formula & space group & case & functional & remark & result \\
\hline
CdI2-type SiS2 & P-3m1 & sheet, 1 layer & HISS & - & computed band gap 2.74 eV \\
Ti4Mn2Rh4Au2Al3Ga & Fmm2 & - & PBEsol & - & energy of formation -0.69 eV/atom \\
FePtCu2 & I-4m2 & neutral Fe-on-Cu antisite (site 1 of 2), 32-atom cell, from the pure elements & SevenNet-0 (machine-learned potential) & - & defect formation energy -0.01 eV \\
Al1 Ba2 Li1 S4 & P2$_{1}$/m & (001) face, t$_{film}$ = 15.6 Å & r2SCAN+D4 & - & ionization energy 4.30 eV \\
C3 Ge4 Si5 & P3m1 & - & GFN1-xTB (tight binding) & - & density of states within about 0.4 eV of the Fermi level 0.132 states/eV per atom \\
B2 C1 Rh2 Y1 & I4/mmm & (100) face, t$_{film}$ = 7.5 Å & HISS+SOC & - & density of states within about 0.2 eV of the Fermi level 0.188 states/eV per atom \\
Ba1 S3 V1 & C222$_{1}$ & (110) face, t$_{film}$ = 22.9 Å & PBEsol & - & density of states within about 0.2 eV of the Fermi level 0.621 states/eV per atom; spin polarisation near the Fermi level 73.16 %; largest spin moment on one atom 0.633 μB \\
At2 Cd1 & P-3m1 & 2D slab, layer count 3 & rev-vdW-DF2 & - & ionization energy 5.89 eV \\
Ag1 N1 O3 & P2$_{1}$2$_{1}$2 & - & DD-RSH-CAM & - & computed band gap 6.30 eV \\
Br6 In1 Tl2 Y1 & R3 & - & r²SCAN & - & lattice constant a 8.152 Å; lattice constant c 20.10 Å \\
Al1 Ga2 P3 & P-4m2 & neutral antisite Al on the Ga sublattice (site 2 of 3), 48-atom supercell, elemental reference states & PBEsol & - & defect formation energy -0.35 eV \\
ScPd2Cu & I4/mmm & (100) surface, 4.0 Å film & BEEF-vdW & - & work function 4.15 eV \\
Sc2 Zn1 Zr1 & P4/mmm & (110) face, t$_{film}$ = 6.8 Å & PBEsol & - & surface energy 1.45 J/m2 \\
As1 Co4 Ge3 La2 & P4mm & neutral antisite Ge on the Co sublattice (next to 2 As and 2 Ge), 30-atom supercell, elemental reference states & PBEsol & - & defect formation energy 1.39 eV \\
δ-Al$_{3}$Ni$_{2}$ & - & substitutional Li on the Al site (6-fold site), sublattice concentration 1/18 & AM05 & doubtful: it includes the strain energy of another functional's geometry & substitution energy 1.56 eV \\
Ag8 As1 & I4/mmm & substitutional Pt on the Ag site (next to 11 Ag and 1 As), sublattice concentration 1/24 & PBEsol & - & substitution energy -0.15 eV \\